## BaPt6Si4 (space group P1)
r²SCAN results
plasma frequency: 2.39 eV
rms Fermi velocity: 3.44 ×10⁵ m/s
resistivity times mean free path: 32.2 ×10⁻¹⁶ Ω m²
lowest plasma frequency: 2.11 eV
highest plasma frequency: 2.67 eV
resistivity times mean free path along best axis: 26.6 ×10⁻¹⁶ Ω m²

## ScZrBi (space group P4/nmm)
r²SCAN results
bulk modulus: 81 GPa

## NiMnIn2O6 (space group P21/c)
r2SCAN+U results
magnetisation: 0.56 T

## Na4Sc3CrSe8 (space group R-3m)
r²SCAN results
energy above hull: 17 meV/atom
cohesive energy: 4.15 eV/atom
density: 4.21 g/cm³

## BaNi3Si2 (space group P63/mmc)
r²SCAN results
absorption of a small sphere in water (400 to 700 nm): 26 μm²/μm³
absorption of a small sphere in water (700 to 1350 nm): 6.1 μm²/μm³

## TlPdUSe3 (space group Cmcm)
r2SCAN+rVV10 results
calculated band gap: 0.32 eV

## Te3Se (space group Im-3m)
r2SCAN+rVV10 results
plasma frequency: 10.22 eV
rms Fermi velocity: 14.7 ×10⁵ m/s
resistivity times mean free path: 7.03 ×10⁻¹⁶ Ω m²

## Ca2NiIr3Ge4 (space group P-4m2)
r²SCAN results
energy of formation: -0.62 eV/atom

## Na4Al3Ge3O12Cl (space group P-43n)
r²SCAN results
electron density of states mass: 0.48 m_e
effective density of conduction states at 300 K: 8.4e+18 per cm³
distance to the next conduction band: 1.73 eV
hole mass: 30 m_e
hole density of states mass: 26 m_e
effective density of valence states at 300 K: 3.3e+21 per cm³

## Ag3TeSe (space group R-3m)
r2SCAN+rVV10 results
interband ε2 (3 eV): 7.9
interband ε2 (5 eV): 7.5

## TiSb (space group Cmcm)
r²SCAN results
resistivity times mean free path along worst axis: 51.4 ×10⁻¹⁶ Ω m²

## NaSrNpBr6 (space group P-31c)
r2SCAN+rVV10 results
volume: 34.3 Å³/atom

## SrPd4Sn6 (space group I-42m)
r²SCAN results
energy of formation: -0.46 eV/atom

## Fe3NiSb4 (space group P2/m)
r²SCAN results
elastic constant (C11): 152 GPa
elastic constant (C12): 47.8 GPa
elastic constant (C13): 44.3 GPa
elastic constant (C22): 142 GPa
elastic constant (C23): 65.8 GPa
elastic constant (C33): 133 GPa

## YHf5N6 (space group C2/m)
r²SCAN results
daylight through a 10 nm film: 70 %
width of hyperbolic range: 0.00 eV
mean interband ε2 from 800 to 2500 nm: 7.6

## V6FePd (space group Pm-3)
r²SCAN results
bulk modulus: 199 GPa